First-principles data

crystal; case; method; remark; 0 K thermochemical threshold energy [eV]
gas-phase dissociative ionization e⁻ + Hf(SiMe3)Cl3 → Hf(SiMe3)Cl2 + Cl⁺ + 2 e⁻; -; B2GP-PLYP-D3(BJ)//ωB97X-D3(BJ); not checked against measurements; 18.46
the gas-phase dissociative electron attachment e⁻ + HfCl3(NHMe) → HfCl2(NHMe)⁻ + Cl; -; CCSD(T)//ωB97X-D3(BJ); not checked against measurements; 4.25
gas-phase ion-pair formation e⁻ + SeH(OtBu) → SeH⁻ + OtBu⁺ (rearranged) + e⁻; -; CCSD(T)//ωB97X-D3(BJ); not checked against measurements; 6.07
gas-phase dissociative electron attachment e⁻ + Mg(OH)(OtBu) → Mg(OtBu)⁻ + OH; -; r²SCAN-D4//ωB97X-D3(BJ); not checked against measurements; 3.28
gas-phase dissociative ionization e⁻ + SiH(NHtBu) → Si(NHtBu)⁺ + H + 2 e⁻; -; B2GP-PLYP-D3(BJ)//ωB97X-D3(BJ); not checked against measurements; 9.33
gas-phase dissociative ionization e⁻ + Si(iPr)4 → Si(iPr)3 + iPr⁺ + 2 e⁻; -; ωB97M-V//ωB97X-D3(BJ); not checked against measurements; 10.82
gas-phase dissociative electron attachment e⁻ + InH2(NHtBu) → InH(NHtBu) + H⁻; -; PBE0-D3(BJ)//ωB97X-D3(BJ); not checked against measurements; 2.33
gas-phase dissociative ionization e⁻ + SiH2(NMe2)2 → SiH2(NMe2)⁺ + NMe2 + 2 e⁻; -; B2GP-PLYP-D3(BJ)//ωB97X-D3(BJ); not checked against measurements; 10.13
electron-impact ion-pair formation of Ir⁺ and F⁻ from gas-phase IrF; -; B2GP-PLYP-D3(BJ)//ωB97X-D3(BJ); "not checked against measurements; includes a large, rough spin-orbit shift; a ground state's spin is unsure"; 9.45
the gas-phase dissociative ionization e⁻ + NHBr2 → NHBr + Br⁺ + 2 e⁻; -; ωB97M-V//ωB97X-D3(BJ); not checked against measurements; 13.29
the gas-phase dissociative ionization e⁻ + C2F5I → CF3CFI + F⁺ + 2 e⁻; parent molecule: pentafluoroiodoethane; r²SCAN-D4//ωB97X-D3(BJ); -; 22.26
dissociative electron ionisation of an isolated SbF2 molecule into SbF⁺, atomic fluorine and 2 outgoing electrons; -; B2GP-PLYP-D3(BJ)//ωB97X-D3(BJ); not checked against measurements; 13.05